Simulation summary

HSE06 run on orthorhombic Hf₄C₃O (Cmmm), point defect Cᵢ (q = 0), 32-atom simulation cell finished: density of states within about 0.4 eV of the Fermi energy = 0.175 states/eV per atom
r2SCAN run on orthorhombic Ga₃Ir₄ScLa₂ (C222), point defect Pd(Ir) (site 3 of 3), substituted fraction x = 1/12 finished: density of states within about 0.4 eV of the Fermi energy = 0.531 states/eV per atom
PBEsol+SOC run on tetragonal AlFe₂Hf (P4/mmm) finished: density of states within about 0.4 eV of the Fermi energy = 1.061 states/eV per atom, largest single-site spin moment (m_max) = 0.419 Bohr magnetons, maximum absolute m_orb over all atomic sites = 0.031 Bohr magnetons
r2SCAN+SOC run on trigonal Al₃N₂As (P3m1) finished: density of states within about 0.4 eV of the Fermi energy = 0.086 states/eV per atom